DFT results

Formula, Space group, Theory, Wavelength of the reflectance dip [nm], R_min at the reflectivity dip [%]
Y₈Ga₃Te₄S, R-3m, r²SCAN+rVV10, 530, 31
CaLaPt4, F-43m, r²SCAN, 490, 43
AuSb₂Se, C2/m, r²SCAN, 470, 76
PdCuZnGa, F-43m, r²SCAN, 530, 26
ScRhAu₂, P4/mmm, r²SCAN, 560, 61
Ti₈NiRh₃, P4/mmm, r²SCAN, 740, 58
Ho₂ReC₂, Pnma, r²SCAN, 480, 40
Ti3TaIr12, P4/mmm, r²SCAN, 740, 47
Hf₃Ni₂Ru, P4/mmm, r²SCAN, 440, 40
TaNb₃Ga₂C₂, P3m1, r²SCAN, 580, 47
Ir₂ZrSn, P6₃/mmc, r²SCAN, 700, 42
Sc₈GeTe₄Se₃, R-3m, r²SCAN, 420, 26
Mg₂NiP, Amm2, r²SCAN, 460, 40
ScCu2Al, Fm-3m, r²SCAN, 420, 32
Y₄Ge₃, I-43d, r²SCAN, 420, 36
Ni₅Sn₇, I4mm, r²SCAN, 440, 49
CsTlAgCl₄, Cmcm, r²SCAN+rVV10, 560, 4
MgAl₃Ge₃, R-3, r²SCAN, 720, 33
Zr₃Se₄, P6₃/m, r²SCAN+rVV10, 600, 26
TiNb7, I4/mmm, r²SCAN, 580, 51
Sc₆FeAs₂, P-62m, r²SCAN, 460, 34
YbBe₂Si₂, P4/nmm, r²SCAN, 440, 45
ZrNiPdSn, F-43m, r²SCAN, 440, 42
Mo₂NiPt, Pmmn, r²SCAN, 620, 59